Computed values

Compound; Symmetry; Case; Theory; Remark; Result
monoclinic Hf2NbVN4; Cm, no. 8; -; HSEsol; -; D(E) averaged from about 0.4 eV below to about 0.4 eV above EF 0.176 states/eV per atom
monoclinic TaWS5; C2/c, no. 15; external pressure of 1.5 GPa; LDA; -; D(E) averaged from about 0.4 eV below to about 0.4 eV above EF 0.544 states/eV per atom
TaSn2PtS8; P2/m; +0.5% biaxial strain in the (001) plane; LDA; doubtful: the average over energy may be far from the value at the Fermi level itself, and can even change the other way; D(E) averaged from about 0.4 eV below to about 0.4 eV above EF 0.237 states/eV per atom
rhombohedral RuCoNi2Si8; R-3m, no. 166; external pressure of 6 GPa; HSE06; -; D(E) averaged from about 0.4 eV below to about 0.4 eV above EF 0.201 states/eV per atom
Sr4Ag6AlGa; Fmm2; -; r²SCAN; -; D(E) averaged from about 0.4 eV below to about 0.4 eV above EF 0.537 states/eV per atom
trigonal Ti2WMoCo8; P3m1, no. 156; +3.6% shear, axes [0001] and [1-100]; PBEsol; -; "D(E) averaged from about 0.4 eV below to about 0.4 eV above EF 1.429 states/eV per atom; spin polarisation near the Fermi level -11.60 %; largest on-site spin moment 0.765 μB; energy relative to the unstrained structure 4.193 meV atom⁻¹; shear component of the stress tensor 3.103 GPa"
orthorhombic SrPdIn; Pnma, no. 62; -; r²SCAN; -; D(E) averaged from about 0.4 eV below to about 0.4 eV above EF 0.496 states/eV per atom
rhombohedral Ag8In3Sn; R3m, no. 160; +2% [0001] uniaxial strain; HSE12; -; "D(E) averaged from about 0.4 eV below to about 0.4 eV above EF 0.293 states/eV per atom; energy relative to the unstrained structure 1.862 meV atom⁻¹; σ_uniaxial (tensile > 0) 1.581 GPa"
triclinic Pb2SnSi3C6; P1, no. 1; -; HSE06; -; D(E) averaged from about 0.4 eV below to about 0.4 eV above EF 0.036 states/eV per atom
ZrNbW4Cr2N4; I4mm; +2.4% uniaxial strain along [001]; PBEsol; -; "D(E) averaged from about 0.4 eV below to about 0.4 eV above EF 0.366 states/eV per atom; σ_uniaxial (tensile > 0) 10.28 GPa"
tetragonal FeCo15Ni4; P4/mmm, no. 123; -; PBEsol; -; "D(E) averaged from about 0.4 eV below to about 0.4 eV above EF 1.112 states/eV per atom; spin polarisation near the Fermi level -60.06 %; largest on-site spin moment 2.466 μB"
tetragonal Hf2ZrNi4P4; I-42m, no. 121; -; HSE06; -; D(E) averaged from about 0.4 eV below to about 0.4 eV above EF 0.212 states/eV per atom
orthorhombic W2Au10Zn3Pd; Amm2, no. 38; -1.5% equibiaxial strain in (001), other strain components zero; PBEsol; -; "D(E) averaged from about 0.4 eV below to about 0.4 eV above EF 0.480 states/eV per atom; energy relative to the unstrained structure 9.160 meV atom⁻¹; mean biaxial stress (tension positive) -6.207 GPa"
orthorhombic Hf7NbC2N2; Pmm2, no. 25; -; BEEF-vdW; -; D(E) averaged from about 0.4 eV below to about 0.4 eV above EF 0.479 states/eV per atom
tetragonal Sc2Pt8As; P4/mmm, no. 123; -; PBEsol; -; D(E) averaged from about 0.4 eV below to about 0.4 eV above EF 0.396 states/eV per atom
BeAg2SnTe4; Fmm2; -; r2SCAN-L; -; D(E) averaged from about 0.4 eV below to about 0.4 eV above EF 0.225 states/eV per atom